Calculated properties

At the r2SCAN level, Sr2Pd6As5 (I4/mmm) shows a field gradient Vzz (Sr) of -1.05 ×10²¹ V/m², a field gradient's asymmetry (Sr) of 0.00, a quadrupole coupling size (Sr) of 7.71 MHz and a highest NQR line (Sr) of 1.29 MHz.
According to r2SCAN+rVV10, monoclinic C$_9$H$_{11}$NO$_3$S (P2$_1$/m) has a field gradient Vzz (N) of -7.14 ×10²¹ V/m², a field gradient's asymmetry (N) of 0.34, a quadrupole coupling size (N) of 3.53 MHz, a highest NQR line (N) of 2.94 MHz, a field gradient Vzz (S) of -19.0 ×10²¹ V/m² and a field gradient's asymmetry (S) of 1.
According to r2SCAN+rVV10, hexagonal MoSTe (P6$_3$mc) has a field gradient Vzz (Mo) of -6.03 ×10²¹ V/m², a field gradient's asymmetry (Mo) of 0.00, a quadrupole coupling size (Mo) of 3.21 MHz, a highest NQR line (Mo) of 0.962 MHz, a field gradient Vzz (Te) of -22.4 ×10²¹ V/m² and a field gradient's asymmetry (Te) of 0.00.
According to r2SCAN, hexagonal RuSc$_3$Te$_2$Zr$_3$ (P$\bar{6}$2m) has a field gradient Vzz (Te) of -10.7 ×10²¹ V/m² and a field gradient's asymmetry (Te) of 0.00.
At the r2SCAN level, tetragonal InSi$_2$Sr$_5$ (I4/mcm) shows a field gradient Vzz (In) of -12.2 ×10²¹ V/m², a field gradient's asymmetry (In) of 0.00, a quadrupole coupling size (In) of 229 MHz, a highest NQR line (In) of 38.1 MHz, a field gradient Vzz (Si) of 2.75 ×10²¹ V/m² and a field gradient's asymmetry (Si) of 0.57.
According to r2SCAN+rVV10, monoclinic GeSb$_2$Se$_3$Y$_6$ (C2/m) has a field gradient Vzz (Ge) of 1.11 ×10²¹ V/m², a field gradient's asymmetry (Ge) of 0.34, a quadrupole coupling size (Ge) of 5.28 MHz, a highest NQR line (Ge) of 0.871 MHz, a field gradient Vzz (Sb) of 2.14 ×10²¹ V/m² and a field gradient's asymmetry (Sb) of 0.25.
At the r2SCAN level, orthorhombic AsNi$_4$Y (Cmmm) shows a field gradient Vzz (Y) of 8.98 ×10²¹ V/m², a field gradient's asymmetry (Y) of 0.89, a field gradient Vzz (As) of -1.62 ×10²¹ V/m², a field gradient's asymmetry (As) of 0.48, a quadrupole coupling size (As) of 12.2 MHz and a highest NQR line (As) of 6.32 MHz.
At the r2SCAN level, triclinic CsH$_2$N (P1) shows a field gradient Vzz (Cs) of -5.71 ×10²¹ V/m², a field gradient's asymmetry (Cs) of 0.75, a quadrupole coupling size (Cs) of 0.474 MHz, a highest NQR line (Cs) of 0.095 MHz, a field gradient Vzz (N) of -7.77 ×10²¹ V/m² and a field gradient's asymmetry (N) of 0.77.